Simulation summary

## NaAlS2 (R-3m)
DFT (PBEsol) results
electron band mass: 0.22 m₀

## Cd5MgSe3Te3 (P3m1)
r2SCAN+D4 results
atomic volume: 31.3 Å³/atom